Computed values

At the DFT-LDA level, tetragonal La2Pd4GeSb3 (#115) (remark: doubtful: it includes the strain energy of another functional's geometry) shows a formation energy of -0.89 eV/atom.